Calculated properties

optB88-vdW//r²SCAN+rVV10 run on bare ruthenium(0001), reaction HfCp(NMe2)3 → Hf(C5H5)(NMe2)2* + NMe2* (HfCp(NMe2)3 = (cyclopentadienyl)tris(dimethylamido)hafnium) at a full inhibitor layer of aniline (bound by aniline → C6H6N* + ½ H2; 1.9 per nm²), 1.57 nm² supercell (remark: not checked against measurements; an unconfirmed saddle) finished: apparent barrier (transition state vs. separated reactants) = 1.26 eV, activation energy from the adsorbed state = 2.50 eV, increase in TS energy caused by the inhibitor, relative to the uninhibited surface, each at its best site = 2.97 eV
optB88-vdW//r²SCAN+rVV10 run on amorphous Si3N4 with 4.3×10¹⁴ cm⁻² NH2 and 4.3×10¹⁴ cm⁻² NH, reaction [C7H5O2]* + Ru(tmm)(CO)3 → [C7H5O2]Ru(tmm)(CO)2* + CO (Ru(tmm)(CO)3 = tricarbonyl(trimethylenemethane)ruthenium) at a full inhibitor layer of benzoic acid (bound by PhCOOH + NH2* → C7H5O2* + NH3; 4.3 per nm²), less one molecule per cell,, 1.16 nm² supercell (remark: not checked against measurements; its edge-sharing tetrahedra may be unusually reactive; one patch of a glass that a learned potential made; the slab has a lower form) finished: apparent barrier (transition state vs. separated reactants) = 1.07 eV, activation energy from the adsorbed state = 1.82 eV, energy of the adsorbed products relative to the separated reactants = 0.98 eV, reaction energy to the fully separated products, referenced to the separated reactants = 1.01 eV